First-principles data

With optB88-vdW, we obtain for Ga2AlAsSb2 (Imm2) (sheared by +3% between the [001] and [100] axes) an energy relative to the unstrained cell of 2.996 meV/atom and a shear stress of 1.135 GPa.

With GGA-PBE, we obtain for a sheet of WPI (+1.5% biaxial strain in its plane) an energy relative to the unstrained cell of 4.270 meV/atom and a mean in-plane stress, positive in tension of 1.322 N/m.

With GGA-PBE, we obtain for TlGaTe2 (I4/mcm) (-4.5% uniaxial strain along [001], other dimensions held) an energy relative to the unstrained cell of 12.62 meV/atom and a uniaxial stress, positive in tension of -2.890 GPa.

With SevenNet-l3i5+D3(BJ) (machine-learned potential), we obtain for NaMn2InTe4 (I-42m) (uniaxially strained by +1.5% along [110]) an energy relative to the unstrained cell of 0.483 meV/atom and a uniaxial stress, positive in tension of 0.311 GPa.

Calculations on Li5AgCl6 (C2/m) (+2% biaxial strain in the (010) plane) with DFT-LDA yield an energy relative to the unstrained cell of 2.857 meV/atom and a mean in-plane stress, positive in tension of 1.519 GPa.

With GGA-PBEsol, we obtain for ScInN2 (R-3m) (-0.8% biaxial strain in the (0001) plane) an energy relative to the unstrained cell of 2.136 meV/atom and a mean in-plane stress, positive in tension of -3.647 GPa.

Calculations on Zr3GeO8 (I-42m) (+1% uniaxial strain along [110]) with GGA-PBE yield an energy relative to the unstrained cell of 0.795 meV/atom and a uniaxial stress, positive in tension of 2.440 GPa.

Calculations on CdZnW2O8 (P2) (uniaxially strained by +1% along [010]) with CHGNet 0.3.0 (machine-learned potential) yield an energy relative to the unstrained cell of 0.283 meV/atom and a uniaxial stress, positive in tension of 0.733 GPa.

Calculations on LuAuGe (P63mc) (+1.5% uniaxial strain along [11-20]) with AM05 yield an energy relative to the unstrained cell of 1.806 meV/atom and a uniaxial stress, positive in tension of 1.872 GPa.

Calculations on Si2GeSn (Cm) (+1.8% shear strain between [010] and [100]) with PET-OMat-S (machine-learned potential) yield an energy relative to the unstrained cell of 0.828 meV/atom and a shear stress of 0.598 GPa.

Calculations on a sheet of Ge2PBr (in-plane εxx = εyy = -1%) with GGA-PBEsol yield an energy relative to the unstrained cell of 1.184 meV/atom and a mean in-plane stress, positive in tension of -0.924 N/m.

With DFT-LDA, we obtain for a sheet of SnGeSSe (in-plane εxx = εyy = +4%) an energy relative to the unstrained cell of 23.10 meV/atom and a mean in-plane stress, positive in tension of 2.025 N/m.

Calculations on a sheet of GeSb2Te4 (+3% biaxial strain in its plane) with r²SCAN yield an energy relative to the unstrained cell of 13.81 meV/atom and a mean in-plane stress, positive in tension of 3.152 N/m.

Calculations on CaGa4O7 (C2/c) (-3% uniaxial strain along [001], other dimensions held) with GGA-PBE yield an energy relative to the unstrained cell of 7.687 meV/atom and a uniaxial stress, positive in tension of -5.551 GPa.

With GFN1-xTB (tight binding), we obtain for Ga3AlP4 (Cm) (+1% biaxial strain in the (010) plane) an energy relative to the unstrained cell of 1.940 meV/atom and a mean in-plane stress, positive in tension of 1.389 GPa.

Calculations on C15 TiCo2 (uniaxially strained by +3% along [001], zero transverse strain) with EAM (force field) yield an energy relative to the unstrained cell of 7.994 meV/atom and a uniaxial stress, positive in tension of 6.201 GPa.